{"compound": "hydroxylated α-cristobalite SiO2(101) (4.9 single silanols/nm²)", "system": "reaction O-H* + Ru(EtCp)2 → O-Ru(EtCp)* + EtCpH (Ru(EtCp)2 = bis(ethylcyclopentadienyl)ruthenium) at a full inhibitor layer of (dimethylamino)trimethylsilane (bound by SiMe3(NMe2) + H* → SiC3H9* + C2H7N; 2.5 per nm²), cell footprint 1.63 nm²", "method": "r2SCAN+rVV10", "Bader partial charge on the reacting O atom in the transition-state structure [e]": -1.55, "Bader partial charge on the reacting H atom in the transition-state structure [e]": 0.24, "Bader partial charge on the reacting Ru atom in the transition-state structure [e]": 0.81, "Bader partial charge on the reacting C atom in the transition-state structure [e]": -0.11}